Simulation summary

[r²SCAN+rVV10 with HSE06 band edges] cubic strontium oxide (100)/tetragonal HgCdTe2(100) [zincblende (110)] interface: valence band offset (SrO relative to HgCdTe2) = -1.60 eV, conduction band offset (SrO relative to HgCdTe2) = 2.74 eV
[r²SCAN+rVV10 with HSE06 band edges] cubic cadmium selenide (100)/tetragonal Cu2CdSiTe4(001) interface: valence band offset (CdSe relative to Cu2CdSiTe4) = -0.423 eV, conduction band offset (CdSe relative to Cu2CdSiTe4) = -0.172 eV
[HSE06+SOC] GaAsSb (Sb fraction 0.875)/In0.25Ga0.75As0.8125Sb0.1875 heterojunction (substrate: InP(001)): conduction band offset (In0.25Ga0.75As0.8125Sb0.1875 relative to GaAs0.125Sb0.875) = -0.651 eV, valence band offset (GaAs0.125Sb0.875 relative to In0.25Ga0.75As0.8125Sb0.1875) = 0.550 eV, calculated band gap of GaAs0.125Sb0.875 = 0.659 eV, calculated band gap of In0.25Ga0.75As0.8125Sb0.1875 = 0.558 eV
[HSE06+SOC] gallium arsenide/aluminum phosphide heterojunction (substrate: GaP0.75Sb0.25(001)): conduction band offset (AlP relative to GaAs) = -0.401 eV, valence band offset (GaAs relative to AlP) = 1.02 eV, calculated band gap of GaAs = 1.36 eV, calculated band gap of AlP = 1.97 eV
[r²SCAN+rVV10] cubic lithium telluride (111) covered by orthorhombic lanthanum yttrium oxide (110): ideal work of separation (W_sep) = 0.922 J m-2, shortest distance across the interface = 1.78 Å, interfacial dipole shift = -0.882 eV
[r²SCAN+rVV10 with HSE06 band edges] rhombohedral boron(10-11)/monoclinic yttrium disilicate (010) interface: valence band offset (B relative to Y2Si2O7) = 3.95 eV, conduction band offset (B relative to Y2Si2O7) = -0.616 eV
[HSE06+SOC] In0.5Al0.1875Ga0.3125P/Al0.8125Ga0.1875As0.25P0.75 heterojunction (substrate: GaAs(001)): conduction band offset (Al0.8125Ga0.1875As0.25P0.75 relative to In0.5Al0.1875Ga0.3125P) = -0.378 eV, valence band offset (In0.5Al0.1875Ga0.3125P relative to Al0.8125Ga0.1875As0.25P0.75) = 0.0764 eV, calculated band gap of In0.5Al0.1875Ga0.3125P = 2.16 eV, calculated band gap of Al0.8125Ga0.1875As0.25P0.75 = 1.86 eV
[r2SCAN] hexagonal Hf3InN2 [P6_3/mmc]: net spin moment = 0.00 Bohr magnetons per atom